When a neutral Lu vacancy in LuAlO3 (space group Ia-3) (Lu-rich) is calculated with DFT (r2SCAN), the formation energy is 14.40 eV.